Simulation summary

| compound | system | method | remark | forward H/D kinetic isotope effect at 125 °C | forward H/D kinetic isotope effect at 400 °C | kH/kD for the reverse reaction at 125 °C | kH/kD for the reverse reaction at 400 °C |
|---|---|---|---|---|---|---|---|
| O vacancy near the amorphous SiO2/β-Ga2O3(-201) interface | 1.0 Å into the β-Ga2O3 from interface 1, total charge +2, reaction: H in the O vacancy + H on a nearby anion → the vacancy + H2 | r2SCAN + harmonic transition-state theory | one path at one site in one model; only H's modes are counted; no tunnelling; not checked against measurements | 4.4 | 2.6 | 1.9 | 1.9 |
| O-vacancy center near the dielectric/semiconductor interface of HfO2/SiO2/s-Si0.75Ge0.25(001) (strained to Si) | 1.2 Å into the amorphous SiO2 from interface 1, the upper (001) face of Si0.75Ge0.25 against SiO2, total charge 0, reaction: Si-Si + H2O → Si-OH + H-Si | r2SCAN + harmonic transition-state theory | one path at one site in one model; may include a change elsewhere in the stack; only H's modes are counted, with one too many at the saddle; no tunnelling; not checked against measurements | 1.5 | 1.3 | 0.7 | 0.8 |